Simulation summary

Rb3TaO3(O2) (space group P2_1/c), (010) surface by DFT-r2SCAN → surface energy 0.25 J/m²
chalcopyrite MgSnP2, (110) surface by DFT-r2SCAN → surface energy 0.80 J/m²
Ga6ON5 (space group P3m1), (0001) surface by DFT-r2SCAN → surface energy 0.28 J/m²
In2Te (space group P4/nmm), (110) surface by r2SCAN+rVV10 → surface energy 0.36 J/m²
Ca4Nd2Sn2CO (space group P4/mmm), (001) surface by DFT-r2SCAN → surface energy 0.96 J/m²
TiMo2 (space group P-3m1), (10-12) surface by DFT-r2SCAN → surface energy 2.87 J/m²
Rb3KLi2Fe2F12 (space group R3m), (10-14) surface by DFT-r2SCAN → surface energy 0.45 J/m²
TiNbRu2 (space group Cmmm), (130) surface by DFT-r2SCAN → surface energy 2.37 J/m²
ScCo4In (space group F-43m), (311) surface by DFT-r2SCAN → surface energy 1.92 J/m²
Hf4CN3 (space group P6_3mc), (10-13) surface by DFT-r2SCAN → surface energy 2.24 J/m²
Sb2TeSe2 (space group R3m), (11-20) surface by DFT-r2SCAN → surface energy 0.31 J/m²
CoGa (space group R-3), (02-21) surface by DFT-r2SCAN → surface energy 2.01 J/m²
Sr5P3H (space group P63/mcm), (10-13) surface by r2SCAN+rVV10 (remark: perhaps lowered by a distortion) → surface energy 0.85 J/m²
LaDyTi2O5S2 (space group C2/m), (100) surface by DFT-r2SCAN → surface energy 0.29 J/m²
Au3Hg (space group P63/mmc), (11-20) surface by DFT-r2SCAN → surface energy 0.61 J/m²
La3Y9Sc7Ga12SbO48 (space group R3), (10-11) surface by DFT-r2SCAN (remark: may be polar) → surface energy 1.56 J/m²
Fe3Pt (space group Immm), (112) surface by DFT-r2SCAN → surface energy 2.08 J/m²
yttrium carbodiimide (space group C2/m), (100) surface by DFT-r2SCAN → surface energy 0.47 J/m²
Zn3Te2Se (space group Cc), (13-3) surface by r2SCAN+rVV10 → surface energy 0.46 J/m²
Cd6InSb4I3 (space group R3), (10-10) surface by DFT-r2SCAN → surface energy 0.27 J/m²
Cu3Ta7O19 (space group P-1), (1-10) surface by r2SCAN+U → surface energy 1.22 J/m²
LuYO2(O2) (space group Cm), (11-1) surface by DFT-r2SCAN → surface energy 1.02 J/m²
Mg3Al3N5 (space group R3m), (10-11) surface by DFT-r2SCAN → surface energy 1.68 J/m²
GaSnSbO6 (space group P4_2nm), (100) surface by DFT-r2SCAN → surface energy 1.42 J/m²
MgCd7Te8 (space group F-43m), (110) surface by r2SCAN+rVV10 → surface energy 0.39 J/m²
BeCdZn2P4 (space group Pc), (10-1) surface by DFT-r2SCAN (remark: may be polar) → surface energy 0.78 J/m²
Ti2GeN (space group P6_3/mmc), (10-12) surface by DFT-r2SCAN → surface energy 1.84 J/m²
TmLuO3 (space group R-3), (0001) surface by r2SCAN+rVV10 → surface energy 2.00 J/m²
NaRhPdSb (space group P4/nmm), (101) surface by DFT-PBEsol → surface energy 0.73 J/m²
Rb3NaCuSiAs3 (space group P-6), (21-30) surface by r2SCAN+rVV10 (remark: perhaps lowered by a distortion) → surface energy 0.46 J/m²
PtGeS (space group Pca2_1), (010) surface by r2SCAN+D4 → surface energy 0.95 J/m²
Co4Zn9 (space group I-43m), (100) surface by DFT-r2SCAN → surface energy 1.61 J/m²